PbCd3TeSSe2 [Cm], on the lattice of PbZn3TeSSe2 | GGA-PBEsol (remark: without LO-TO splitting) | highest zone-center phonon frequency 299 cm-1